When an added Cl atom (bonded to 6 Ti at 2.33 to 2.49 Å; 0.9 Å into the electrode from the electrode's outer plane that the polarization points towards) at Cl on N's site (0.9 Å into the electrode from the electrode's outer plane that the polarization points towards) in a stack of TiN(111)–orthorhombic Hf$_{0.5}$Zr$_{0.5}$O$_{2}$–TiN(111) sandwich structure with its oxygen content raised by 5.6 atoms/nm² is calculated with PBEsol ΔSCF on r2SCAN geometries (remark: atoms' shifts narrowly missed their lab check; one small model of the interface; the oxide has a head-to-head domain wall), the Fermi-level-referenced Cl 2p3/2 binding energy (calibrated with one measured line) is 201.53 eV.
We ran RPBE ΔSCF on r2SCAN+rVV10 geometries on a Cl atom (in Cl4W; bonded to W, and to 2 Co of the surface; Cl-W 2.40 Å, Cl-surface Co 2.53 to 2.61 Å) of reacted WCl6 (split into Cl4W (on Co) and 2 × Cl (on Co)) on Co(0001) (clean surface) (adsorbate coverage of 1.19 per nm²) (remark: its lab check passed, but had no case like this; other products may be lower) and found that its Cl 2p3/2 core-level binding energy relative to E$_{F}$ (calibrated against one experimental peak) is 198.85 eV.
We ran PBEsol ΔSCF on r2SCAN+rVV10 geometries on a Cl atom (bonded to 3 Rh of the surface; one of 2 alike) of the adsorbed product of the step WCl4* → WCl3* + Cl* (earlier: WCl5 dissociates at its bond to Cl) on bare Rh(111) (coverage 1.01 per nm²) (remark: its lab check passed, but had no case like this; the product may have lower forms) and found that its Cl 2p3/2 core-level binding energy relative to E$_{F}$ (calibrated against one experimental peak) is 198.67 eV.
When a surface Cl atom (bonded to H and Hf; donating an H bond to Cl; 0.9 Å above the adsorbate-free surface's top heavy atom) beside reacted HF (split into F (on Hf) and H (on Cl)) on chlorinated monoclinic HfO$_{2}$($\bar{1}$11), with 2.3 terminal Cl and 6.9 bridging Cl per nm² (adsorbate coverage of 0.76 per nm²) is calculated with r2SCAN ΔSCF on r2SCAN+rVV10 geometries (remark: its lab check passed, but had no case like this; other products may be lower), the E$_{B}$(Cl 2p3/2) (adsorbate-free surface E$_{vac}$ = 0, calibrated to one experimental line) is 205.70 eV.
We ran RPBE ΔSCF on r2SCAN+rVV10 geometries on a Cl atom (bonded to Ge) of intact adsorbed GeCl4 on Ir(111) (clean surface) (adsorbate coverage of 0.98 per nm²) (remark: its lab check passed, but had no case like this; partly dissociated, with a bond stretched by over 18%; at best metastable, as a reacted form is lower; a charge-transfer final state, so the main line may lie higher) and found that its Cl 2p3/2 core-level binding energy relative to E$_{F}$ (calibrated against one experimental peak) is 198.15 eV.
We ran PBEsol ΔSCF on r2SCAN+rVV10 geometries on a Cl atom (in Cl3Si; bonded to Si, and to Si of the surface) of reacted SiCl4 (split into Cl3Si (on C and Si) and Cl (on Si)) on clean hexagonal 4H-SiC(11$\bar{2}$0) (adsorbate coverage of 0.93 per nm²) (remark: its lab check passed, but had no case like this; other products may be lower) and found that its E$_{B}$(Cl 2p3/2) (adsorbate-free surface E$_{vac}$ = 0, calibrated to one experimental line) is 206.02 eV.
When a Cl atom (bonded to Mo; accepting an H bond from O; Cl-Mo 2.36 Å) of intact adsorbed MoO2Cl2 on amorphous Ta2O5 with 4.7 OH per nm² (coverage 0.79 per nm²) is calculated with r2SCAN ΔSCF on r2SCAN+rVV10 geometries (remark: its lab check passed, but had no case like this; one small patch, and a learned potential made the glass; the surface is metastable, as it has a lower form), the E$_{B}$(Cl 2p3/2) (adsorbate-free surface E$_{vac}$ = 0, calibrated to one experimental line) is 203.36 eV.
When a Cl atom (bonded to Mo; Cl-Mo 2.27 Å) of intact adsorbed MoOCl4 on Si(100)-(2×1), with one H on each dimer atom (coverage 0.85 per nm²) is calculated with r2SCAN ΔSCF on r2SCAN+rVV10 geometries (remark: its lab check passed, but had no case like this; partly dissociated, with a bond stretched by over 18%; at best metastable, as a reacted form is lower; a bond of the surface opens), the E$_{B}$(Cl 2p3/2) (adsorbate-free surface E$_{vac}$ = 0, calibrated to one experimental line) is 203.04 eV.
When a Cl atom (bonded to Si, and to Al of the surface; Cl-Si 2.09 Å, Cl-surface Al 2.38 Å) of intact adsorbed SiCl4 on AlN(0001) surface with three F atoms per four surface Al atoms (adsorbate coverage of 1.00 per nm²) is calculated with HSE06 ΔSCF on r2SCAN+rVV10 geometries (remark: its lab check passed, but had no case like this; the slab has an unscreened polarization field; the slab's own field lowers the top's lines by roughly 0.55 eV against the substrate's; at best metastable, as a reacted form is lower; a bond of the surface opens), the E$_{B}$(Cl 2p3/2) (adsorbate-free surface E$_{vac}$ = 0, calibrated to one experimental line) is 207.10 eV.
When a Cl atom (bonded to Ga of the surface) of reacted Cl2 (split into Cl (on N) and Cl (on Ga)) on pristine GaN(10$\bar{1}$0) (adsorbate coverage of 1.01 per nm²) is calculated with PBEsol ΔSCF on r2SCAN+rVV10 geometries (remark: its lab check passed, but had no case like this; other products may be lower), the E$_{B}$(Cl 2p3/2) (adsorbate-free surface E$_{vac}$ = 0, calibrated to one experimental line) is 203.46 eV.
We ran HSE06 ΔSCF on r2SCAN+rVV10 geometries on a Cl atom (bonded to Hf; Cl-Hf 2.41 Å) of intact adsorbed HfCl4 on fluorinated wurtzite ZnO(10-10), with 11.9 F per nm² (coverage 0.75 per nm²) (remark: its lab check passed, but had no case like this; the surface is metastable, as it has a lower form; at best metastable, as a reacted form is lower; a bond of the surface opens) and found that its E$_{B}$(Cl 2p3/2) (adsorbate-free surface E$_{vac}$ = 0, calibrated to one experimental line) is 205.77 eV.
We ran PBEsol ΔSCF on r2SCAN+rVV10 geometries on a Cl atom (in Cl2Zr; bonded to Zr) of reacted ZrCl4 (split into Cl2Zr (on N and Si) and 2 × Cl (on Si)) on clean β-Si$_{3}$N$_{4}$(10$\bar{1}$0) surface (adsorbate coverage of 0.76 per nm²) (remark: its lab check passed, but had no case like this; other products may be lower) and found that its E$_{B}$(Cl 2p3/2) (adsorbate-free surface E$_{vac}$ = 0, calibrated to one experimental line) is 204.99 eV.